DFT results

formula & system & method & remark & result \\
\hline
Si(100)-(2×1), with one F on each dimer atom & Si atom (in SiH2; bonded to 2 H, and to F and Si of the surface) of reacted Si2H6 (split into H4Si (with no bond to the surface) and FH2Si (with F from the slab, on Si)), coverage 0.85 per nm² & HSE06 ΔSCF on r2SCAN+rVV10 geometries & not checked against measurements; other products may be lower & core-level Si 2p3/2 binding-energy shift (relative to Si bonded to 3 H and Si in gaseous Si2H6) 0.66 eV \\
clean monoclinic HfO2(001) surface & Si atom (bonded to 4 F, and to O of the surface) of intact adsorbed SiF4, adsorbate coverage of 0.95 per nm² & PBEsol ΔSCF on r2SCAN+rVV10 geometries & not checked against measurements; the surface is metastable, as it has a lower form; at best metastable, as a reacted form is lower; a bond of the surface opens & core-level Si 2p3/2 binding-energy shift (relative to Si bonded to 4 F in gaseous SiF4) -1.79 eV \\
bare Ge(100) slab with p(2×2) dimer buckling & Si atom (bonded to 3 H and N) of intact adsorbed SiH3(NiPr2), adsorbate coverage of 0.78 per nm² & HSE06 ΔSCF on r2SCAN+rVV10 geometries & not checked against measurements & core-level Si 2p3/2 binding-energy shift (relative to Si bonded to 3 H and N in gaseous SiH3(NiPr2)) -0.35 eV \\
Ru(0001)-(2×2) with 0.25 ML of O in hcp sites & Si atom (bonded to 2 H and 2 N) of intact adsorbed SiH2(NHtBu)2, adsorbate coverage of 0.57 per nm² & PBEsol ΔSCF on r2SCAN+rVV10 geometries & not checked against measurements; at best metastable, as a reacted form is lower & core-level Si 2p3/2 binding-energy shift (relative to Si bonded to 2 H and 2 N in gaseous SiH2(NHtBu)2, after adding the adsorbate-free surface's work function) -0.24 eV \\